DFT results

HSE06 hybrid DFT predicts that a V_As defect in the vicinity of the interface between HfO$_2$ and the In-terminated (001) surface of InAs (8.1 Å into the InAs from interface 1, the upper cation-terminated (001) face of InAs against HfO2, at a site bonded to 4 In) (remark: one site in one model; one charge is only metastable; this method missed its lab check; includes rebonding) has a vertical level above valence band of InAs (charge +2 to +1) of 0.54 eV, a relaxation energy after the vertical transition (charge +2 to +1) of 0.76 eV and a mass-weighted displacement ΔQ between the charge states (+2/+1) of 12.9 amu^½ Å.